Computed values

compound, space group, case, method, remark, result
CoSn2, I4/mcm, "point defect Pd_Co, 1 in 8", DFT (LDA), doubtful: it includes the strain energy of another functional's geometry, substitutional energy -0.6 eV
HfZrAg, I4mm, "(100)-oriented surface, 6.4 Å film", DFT-HSE06, doubtful: it includes the strain energy of another functional's geometry, surface energy 1.9 J/m2
chalcopyrite CuGaTe2, I-42d, "point defect Al_Cu, 1 in 8", DFT-HSE06, doubtful: it includes the strain energy of another functional's geometry, substitutional energy 2.1 eV
BaPbCl4, P4/mmm, "point defect v_Pb[0], 24-atom cell", mTASK, -, net μ_spin per cell 2.001 μB; maximum atom-resolved spin moment 0.119 μB